Simulation summary

Compound, Space group, Method, Formation enthalpy [eV per atom]
C11H11CuNO7, P-1, r2SCAN+rVV10, -0.53
Sr2ZrPt7Ge3, I-4m2, r2SCAN meta-GGA, -0.94
AuCoFe2N, P4/mmm, r2SCAN meta-GGA, -0.06
Sr3Cs2I8, C2/m, r2SCAN+rVV10, -1.87
SnRh4Zr3, Pm, r2SCAN meta-GGA, -0.79
CsPuTaO6, Imma, r2SCAN meta-GGA, -2.77
GaMg5Ca6, Immm, r2SCAN meta-GGA, -0.15
Hf2ZrFe, Cmcm, r2SCAN meta-GGA, -0.02